* cubic GaAs, tantalum in an interstitial position, charge +2, spin 3/2, about Td symmetry, nucleus: As with 4 Ga at 2.48 to 2.54 Å and 1 Ta at 2.84 Å, 2.84 Å from the atom with the most spin, mean of 6 alike: HSE06 (remark: the isotropic part lacks core polarization; in a test radical the isotropic part was over 25% off the all-electron value) ⁷⁵As isotropic hfcc -2.17 MHz, axial hyperfine interaction parameter b for ⁷⁵As (where A∥ = a + 2b) 12.4 MHz